formula  space group  system  method  remark  result
La2WO6  I-42m  +1% biaxial strain in the (001) plane  GGA-PBEsol  -  (001) out-of-plane strain -1.086 %
TiCo2Mn  Fm-3m  -  r²SCAN  doubtful  V/N 13 Å3/atom